- (010) RbK₂Cl₃ surface in Immm, 6.4 Å thick film: TPSS (remark: doubtful: it includes the strain energy of another functional's geometry) E_surf 0.08 J m-2
- Mg2Zn3Se4Te in R3m, (11-20) surface, 8.2 Å film: HSE06 avg. NN distance r_NN 2.473 Å, slab thickness between the outermost nuclei 7.462 Å, smallest interatomic separation 2.392 Å
- protactinium dioxide (PaO₂) in Fm3̄m, (110) facet, 9.5 Å thick film: HISS (remark: doubtful: it includes the strain energy of another functional's geometry) E_surf 1.44 J m-2
- Ca₃Cu₇MgZn in R3m: LDA atomic volume 15.6 Å³/atom
- CdI2-type hafnium disulfide, ultrathin sheet, number of layers: 1: LDA CBM depth below vacuum 5.38 eV
- Ta₃W₂Mo₃ in R3̄m, neutral B interstitial, 32-atom simulation cell: PBEsol density of electronic states g(E) within roughly 0.4 eV on either side of the Fermi level 0.528 states/eV per atom
- (100) TiWO₃ surface in C2/m, 5.2 Å thick film: SCAN+rVV10 WF 4.75 eV
- Sc₆PdSi₂ in P31m, Bi substitutional on Si, 1 of 6 replaced: r2SCAN (remark: doubtful: the cells may differ in a second way, such as a distortion that only some of them made, so their differences needn't come from the stated change) lattice constant a 7.431 Å, c-axis length 3.933 Å, average distance from the dopant site to its 9 nearest neighbors 3.057 Å, volume change per atom 1.991 %